Task: estimate the GGA-PBEsol result for monoclinic Li₄HCl₂Br (P2/m, monoclinic).
Answer: minimum optical phonon frequency ω_min at the Γ point (imaginary modes negative) -146.2 cm^-1, ε∞ (isotropic average) 3.341 and static refractive index n(0) averaged over directions 1.828

Task: estimate the HSE12 result for cubic Co₇Ga (Fm3̄m, cubic) (remark: doubtful: the cell isn't fully relaxed).
Answer: minimum optical phonon frequency ω_min at the Γ point (imaginary modes negative) 98.15 cm^-1

Task: estimate the PET-OMAD-S (machine-learned potential) result for In5Al2P4As3 (R3m).
Answer: minimum optical phonon frequency ω_min at the Γ point (imaginary modes negative) 28.00 cm^-1

Task: estimate the PET-OMAD-S (machine-learned potential) result for tetragonal Pt₂CoAl₃ (P4/mmm, tetragonal) (uniaxially strained by +1.5% along [110], zero transverse strain).
Answer: minimum optical phonon frequency ω_min at the Γ point (imaginary modes negative) 51.81 cm^-1

Task: estimate the SevenNet-l3i5 (machine-learned potential) result for orthorhombic MgCd₅Te₆ (C222, orthorhombic) ([010], [001] shear strain component = +3%).
Answer: minimum optical phonon frequency ω_min at the Γ point (imaginary modes negative) 28.21 cm^-1

Q: What does r²SCAN give for pyrite-type GeN₂ (5 GPa)?
A: The minimum optical phonon frequency ω_min at the Γ point (imaginary modes negative) is 230.8 cm^-1, the ε∞ (isotropic average) is 6.547, the static refractive index n(0) averaged over directions is 2.559 and the refractive index difference ne − no is 0.000.

Q: What does HISS give for tetragonal TiAg₂Sb (P4/mmm, tetragonal)?
A: The minimum optical phonon frequency ω_min at the Γ point (imaginary modes negative) is 69.80 cm^-1.

Task: estimate the SevenNet-l3i5 (machine-learned potential) result for tetragonal PdNiSn (P4/nmm, tetragonal).
Answer: minimum optical phonon frequency ω_min at the Γ point (imaginary modes negative) 59.63 cm^-1

Q: What does GGA-PBEsol give for tetragonal Ca₃MgCu₂ (P4/mmm, tetragonal) ((100) plane strained biaxially by +1%, remaining dimensions unchanged)?
A: The minimum optical phonon frequency ω_min at the Γ point (imaginary modes negative) is 68.81 cm^-1.

Q: What does GGA-PBEsol give for orthorhombic Zn₃Se₂Te (C222, orthorhombic)?
A: The minimum optical phonon frequency ω_min at the Γ point (imaginary modes negative) is 41.78 cm^-1, the average lattice thermal conductivity at room temperature is 4.091 W/(m K) and the orientation-averaged phonon thermal conductivity at room temperature for isotopically pure material is 4.149 W/(m K).

Task: estimate the r²SCAN result for orthorhombic Pb₂Ge₃C (Imm2, orthorhombic) (constrained to the Sn₂Ge₃C lattice).
Answer: minimum optical phonon frequency ω_min at the Γ point (imaginary modes negative) 11.91 cm^-1

Q: What does r²SCAN give for orthorhombic Al₂BiSbO₈ (Cmmm, orthorhombic)?
A: The minimum optical phonon frequency ω_min at the Γ point (imaginary modes negative) is 105.6 cm^-1.

Task: estimate the CHGNet 0.3.0 (machine-learned potential) result for ScSi (Cmcm) (on the lattice of YSi).
Answer: minimum optical phonon frequency ω_min at the Γ point (imaginary modes negative) 78.61 cm^-1

Q: What does GFN1-xTB (tight binding) give for 4H-Ag ((0001) plane strained biaxially by +2%)?
A: The minimum optical phonon frequency ω_min at the Γ point (imaginary modes negative) is 53.01 cm^-1.

Q: What does GGA-PBEsol give for delta′-Ti₂N (I4₁/amd, tetragonal) ((001) plane strained biaxially by +2%, remaining dimensions unchanged)?
A: The minimum optical phonon frequency ω_min at the Γ point (imaginary modes negative) is 214.8 cm^-1.

Q: What does HSE give for tetragonal ScCoNiB₂ (I4̄m2, tetragonal)?
A: The minimum optical phonon frequency ω_min at the Γ point (imaginary modes negative) is 234.6 cm^-1.

Task: estimate the MACE-MPA-0 (machine-learned potential) result for tetragonal YZnSn₂ (P4/nmm, tetragonal) ((001) plane strained biaxially by +1%, remaining dimensions unchanged).
Answer: minimum optical phonon frequency ω_min at the Γ point (imaginary modes negative) 45.11 cm^-1

Q: What does GGA-PBEsol give for orthorhombic RbCa₂Cl₅ (Immm, orthorhombic) (4.5 GPa)?
A: The minimum optical phonon frequency ω_min at the Γ point (imaginary modes negative) is 75.78 cm^-1, the ε∞ (isotropic average) is 3.229 and the static refractive index n(0) averaged over directions is 1.797.

Q: What does HSE give for monoclinic In₂AlP₂As (Cm, monoclinic) (2 GPa)?
A: The minimum optical phonon frequency ω_min at the Γ point (imaginary modes negative) is 46.21 cm^-1.

Task: estimate the N12 result for rock-salt CaO (Fm-3m) (-0.8% biaxial strain in the (111) plane).
Answer: minimum optical phonon frequency ω_min at the Γ point (imaginary modes negative) 274.8 cm^-1, ε∞ (isotropic average) 3.697, static refractive index n(0) averaged over directions 1.923 and refractive index difference ne − no 0.006
In experiments on unstrained CaO (Fm-3m), the electronic permittivity is 3.28 (square of refractive index). In experiments on unstrained CaO (lime, cubic, Fm-3m), the refractive index is 1.84 (at 589 nm).

Task: estimate the PET-OMAD-S (machine-learned potential) result for orthorhombic Ti₂ZnGe₃ (Amm2, orthorhombic) ((100) plane strained biaxially by +2%).
Answer: minimum optical phonon frequency ω_min at the Γ point (imaginary modes negative) 77.36 cm^-1

Q: What does PET-OMAD-S (machine-learned potential) give for trigonal ordered In₀.₂₅Ga₀.₇₅P₀.₅As₀.₅ (P3m1, trigonal) (4 GPa)?
A: The minimum optical phonon frequency ω_min at the Γ point (imaginary modes negative) is 38.01 cm^-1.

Task: estimate the GGA-PBEsol result for orthorhombic ordered Ba₀.₂₅Sr₀.₅Ca₀.₂₅O (Cmmm, orthorhombic).
Answer: minimum optical phonon frequency ω_min at the Γ point (imaginary modes negative) 81.78 cm^-1, ε∞ (isotropic average) 4.044 and static refractive index n(0) averaged over directions 2.011

Q: What does r²SCAN give for rhombohedral ordered Mg₀.₄Zn₀.₆S₀.₆Te₀.₄ (R3m, rhombohedral) (-1% uniaxial deformation along [11̄00])?
A: The minimum optical phonon frequency ω_min at the Γ point (imaginary modes negative) is 29.28 cm^-1.